Calculated properties

Compound	Symmetry	Case	Theory	Result
orthorhombic BPdPt2	Cmcm	-	DFT-PBEsol	elastic Debye temperature 269.1 K
Cu2CdGeSTe3	Cm	(010) surface, 12.7 Å film	DFT-HSE06	ionization potential 5.55 eV